Calculated properties

With r2SCAN on r2SCAN+rVV10 geometries, we obtain for a C atom (bonded to H, 2 C and Ru; C-C 1.42 to 1.44 Å, C-Ru 2.24 Å; one of 5 alike) of intact adsorbed RuCp2 on bare Ir(111) slab (coverage 0.98 × 10¹⁴ cm⁻²) (remark: partly dissociated, with a bond stretched by over 18%; at best metastable, as a reacted form is lower; a charge-transfer final state, so the main line may lie higher) a Q_Bader of C (final state, incl. core-hole charge) of -1.23 e and a number of electrons gained by the adsorbate on core-hole formation from Bader analysis, which overestimates the charge transfer of 0.88.
Calculations on the Be_C defect in 4H-silicon carbide (4H polytype, charge +2, on the C site with 4 Si at 1.89 Å, atom: C with 1 Be at 1.84 Å and 4 Si at 1.89 to 1.93 Å, 1.8 Å from the defect) with r2SCAN meta-GGA yield a ground-state partial charge on carbon from Bader analysis of -2.89 e and a change in C Bader charge relative to the perfect crystal of -0.16 e.
Calculations on a C atom (bonded to 2 H and 2 C; one of 2 alike) of intact adsorbed BuNH2 on bare Co(0001) (coverage 1.19 per nm²) with r2SCAN on r2SCAN+rVV10 geometries yield an initial-state Bader charge of C (no core hole) of 0.07 e and a CLS_max − CLS_min for C 1s over like atoms (initial state) of 0.09 eV.
With r2SCAN on r2SCAN+rVV10 geometries, we obtain for a C atom (bonded to H and 2 C, and to 2 Mo of the surface; C-C 1.52 Å, C-surface Mo 2.36 to 2.41 Å) of intact adsorbed CoCp2 on bare Mo(110) (coverage 0.89 per nm²) (remark: partly dissociated, with a bond stretched by over 18%) an initial-state Bader charge of C (no core hole) of -0.44 e, a Q_Bader of C (final state, incl. core-hole charge) of -1.18 e and a number of electrons gained by the adsorbate on core-hole formation from Bader analysis, which overestimates the charge transfer of 0.82.
With r2SCAN on r2SCAN+rVV10 geometries, we obtain for a C atom (in a molecule with no bond to the surface; bonded to 3 H and C; one of 6 alike) of intact adsorbed Mo(NtBu)2(NMe2)2 on OH-terminated α-cristobalite SiO2(101) bearing 4.9 single Si–OH groups per square nanometer (coverage 0.61 × 10¹⁴ cm⁻²) an initial-state Bader charge of C (no core hole) of -0.01 e, a Q_Bader of C (final state, incl. core-hole charge) of -1.10 e, a number of electrons gained by the adsorbate on core-hole formation from Bader analysis, which overestimates the charge transfer of 0.05 and a CLS_max − CLS_min for C 1s over like atoms (initial state) of 0.56 eV.
With r2SCAN on r2SCAN+rVV10 geometries, we obtain for a C atom (in C6H15O3Si; bonded to 2 H, O and C; C-O 1.45 Å, C-C 1.51 Å; one of 2 alike) of reacted Si(OEt)4 (split into C6H15O3Si (on Hf and O) and C2H5O (on Hf)) on bare monoclinic HfO2(001) (coverage 0.95 per nm²) (remark: the surface is metastable, as it has a lower form; other products may be lower) an initial-state Bader charge of C (no core hole) of 0.46 e, a Q_Bader of C (final state, incl. core-hole charge) of -0.57 e, a number of electrons gained by the adsorbate on core-hole formation from Bader analysis, which overestimates the charge transfer of 0.13 and a CLS_max − CLS_min for C 1s over like atoms (initial state) of 0.14 eV.
With r2SCAN on r2SCAN+rVV10 geometries, we obtain for a C atom (bonded to 3 H and In; 1.3 Å above the adsorbate-free surface's top heavy atom) of intact adsorbed InMe3 on (-111)-oriented monoclinic ZrO2 after surface hydroxylation (4.5 × 10¹⁴ OH/cm² in bridging sites) (coverage 0.75 × 10¹⁴ cm⁻²) (remark: a bond of the surface opens) an initial-state Bader charge of C (no core hole) of -0.41 e, a Q_Bader of C (final state, incl. core-hole charge) of -1.21 e and a number of electrons gained by the adsorbate on core-hole formation from Bader analysis, which overestimates the charge transfer of 0.14.
With r2SCAN on r2SCAN+rVV10 geometries, we obtain for a C atom (in C7H13N2Ti; bonded to H, 2 C and Ti; one of 5 alike) of the adsorbed product of the step N-Ti(C5H5)(NMe2)2* + NH3 → N-Ti(C5H5)(NH2)(NMe2)* + HNMe2 (earlier: TiCp(NMe2)3 binds at N-H and loses NMe2 as HNMe2) on TiN(111) with a full NH adlayer extending the nitrogen sublattice (coverage 1.08 × 10¹⁴ cm⁻²) (remark: an idealized termination; the product may have lower forms) an initial-state Bader charge of C (no core hole) of -0.13 e and a CLS_max − CLS_min for C 1s over like atoms (initial state) of 0.15 eV.